DFT results

According to r2SCAN meta-GGA, tetragonal yttrium oxide chloride (P4/nmm) has a hole effective mass in the heaviest direction of 3.19 m_e, a splitting between the top two valence bands at the VBM of 0.00 eV, a minimum interband spacing to the next-higher band over near-edge electron states of 0.22 eV, a minimum splitting between the top two valence bands near the VBM of 0.00 eV, a larger of the average electron and hole effective masses in r2SCAN of 1.61 m_e and a r2SCAN ratio of the larger to the smaller of the average electron and hole effective masses of 3.00. According to r²SCAN+rVV10, ZnAs2 (P21/c) has a hole effective mass in the heaviest direction of 6.85 m_e, a splitting between the top two valence bands at the VBM of 0.47 eV, a minimum interband spacing to the next-higher band over near-edge electron states of 0.38 eV, a minimum splitting between the top two valence bands near the VBM of 0.00 eV, an energy separation between the CBM and the opposite-spin conduction band edge of 0.00 eV and an abs(E_v↑ − E_v↓) of 0.00 eV. Measurements on it find a hole mass of 2.45 m_e (monoclinic). At the r²SCAN+rVV10 level, Rb2PbHgBr6 (Fm-3m) shows a hole effective mass in the heaviest direction of 0.44 m_e, a splitting between the top two valence bands at the VBM of 1.10 eV, a minimum interband spacing to the next-higher band over near-edge electron states of 3.64 eV, a minimum splitting between the top two valence bands near the VBM of 1.00 eV, an energy separation between the CBM and the opposite-spin conduction band edge of 0.00 eV and an abs(E_v↑ − E_v↓) of 0.00 eV. At the r²SCAN+rVV10 level, magnesium indium telluride (P-42m) shows a hole effective mass in the heaviest direction of 0.85 m_e, a splitting between the top two valence bands at the VBM of 0.00 eV, a minimum interband spacing to the next-higher band over near-edge electron states of 0.00 eV and a minimum splitting between the top two valence bands near the VBM of 0.00 eV. According to r²SCAN+rVV10, HfSn2SeS5 (P3m1) (remark: or more) has a hole effective mass in the heaviest direction of 50 m_e. According to r2SCAN meta-GGA, Na2PdH6 (Fm-3m) has a hole effective mass in the heaviest direction of 1.12 m_e, a splitting between the top two valence bands at the VBM of 0.65 eV, a minimum interband spacing to the next-higher band over near-edge electron states of 3.60 eV, a minimum splitting between the top two valence bands near the VBM of 0.00 eV and a N_v*K* (holes) of 21.6. According to r²SCAN+rVV10, NaNbS2 (P63/mmc) has a hole effective mass in the heaviest direction of 0.76 m_e, a splitting between the top two valence bands at the VBM of 0.92 eV, a minimum interband spacing to the next-higher band over near-edge electron states of 0.58 eV, a minimum splitting between the top two valence bands near the VBM of 0.62 eV, an energy separation between the CBM and the opposite-spin conduction band edge of 0.00 eV and an abs(E_v↑ − E_v↓) of 0.00 eV. At the r²SCAN+rVV10 level, Na3AgS2 (Ibam) shows a hole effective mass in the heaviest direction of 1.62 m_e, a splitting between the top two valence bands at the VBM of 0.21 eV, a minimum interband spacing to the next-higher band over near-edge electron states of 0.65 eV and a minimum splitting between the top two valence bands near the VBM of 0.04 eV. According to r2SCAN meta-GGA, PbSb2O6-type strontium metaantimonate has a hole effective mass in the heaviest direction of 8.22 m_e, a splitting between the top two valence bands at the VBM of 0.42 eV, a minimum interband spacing to the next-higher band over near-edge electron states of 2.89 eV, a minimum splitting between the top two valence bands near the VBM of 0.09 eV, an energy separation between the CBM and the opposite-spin conduction band edge of 0.00 eV and an abs(E_v↑ − E_v↓) of 0.00 eV. According to r2SCAN meta-GGA, Ba2AuO3 (C2/m) has a hole effective mass in the heaviest direction of 34.86 m_e, a splitting between the top two valence bands at the VBM of 0.51 eV, a minimum interband spacing to the next-higher band over near-edge electron states of 0.40 eV, a minimum splitting between the top two valence bands near the VBM of 0.26 eV, an energy separation between the CBM and the opposite-spin conduction band edge of 0.00 eV and an abs(E_v↑ − E_v↓) of 0.00 eV. At the r²SCAN+rVV10 level, rhodium tribromide (C2/m) shows a hole effective mass in the heaviest direction of 3.11 m_e, a splitting between the top two valence bands at the VBM of 0.41 eV, a minimum interband spacing to the next-higher band over near-edge electron states of 0.04 eV, a minimum splitting between the top two valence bands near the VBM of 0.15 eV, a smallest principal electron effective mass in the layer plane of 1.95 m_e and an in-plane electron effective mass anisotropy ratio (max/min) of 1.0. According to r2SCAN meta-GGA, InSnSeCl (Pmn21) has a hole effective mass in the heaviest direction of 2.06 m_e, a hole DOS mass of 0.63 m_e, a splitting between the top two valence bands at the VBM of 0.40 eV and a minimum splitting between the top two valence bands near the VBM of 0.07 eV. According to r²SCAN+rVV10, InGa2Se3 (P1) has a hole effective mass in the heaviest direction of 1.69 m_e, a splitting between the top two valence bands at the VBM of 1.27 eV, a minimum interband spacing to the next-higher band over near-edge electron states of 0.63 eV, a minimum splitting between the top two valence bands near the VBM of 1.17 eV, an energy separation between the CBM and the opposite-spin conduction band edge of 0.00 eV and an abs(E_v↑ − E_v↓) of 0.00 eV. According to r²SCAN+rVV10, Rb2NaTlBr6 (Fm-3m) has a hole effective mass in the heaviest direction of 1.84 m_e, a splitting between the top two valence bands at the VBM of 0.00 eV, a minimum interband spacing to the next-higher band over near-edge electron states of 3.70 eV, a minimum splitting between the top two valence bands near the VBM of 0.00 eV, an energy separation between the CBM and the opposite-spin conduction band edge of 0.00 eV and an abs(E_v↑ − E_v↓) of 0.00 eV. At the r²SCAN+rVV10 level, TlBiS2 (R3m) shows a hole effective mass in the heaviest direction of 0.34 m_e, a splitting between the top two valence bands at the VBM of 1.65 eV, a minimum interband spacing to the next-higher band over near-edge electron states of 1.54 eV, a minimum splitting between the top two valence bands near the VBM of 1.53 eV and a largest effective mass of either carrier type along any direction of 0.34 m_e. According to r²SCAN+rVV10, InSb2Se4Br (C2/m) has a hole effective mass in the heaviest direction of 1.99 m_e, a splitting between the top two valence bands at the VBM of 0.39 eV, a minimum interband spacing to the next-higher band over near-edge electron states of 0.16 eV, a minimum splitting between the top two valence bands near the VBM of 0.08 eV and a mean in-plane effective mass of holes m_h* of 0.64 m_e.